DFT results

the study of doping limits (r²SCAN+rVV10, against HSE06's band edges) run on BGGSe (#1) finished: upper limit of the Fermi level under n-type doping, measured down from the CBM = 1.10 eV, VBM-referenced Fermi energy at the hole-doping limit = 0.79 eV
the study of doping limits (r²SCAN+rVV10, against HSE06's band edges) run on SrCu2GeS4 (P3221) finished: upper limit of the Fermi level under n-type doping, measured down from the CBM = 1.13 eV, VBM-referenced Fermi energy at the hole-doping limit = -0.16 eV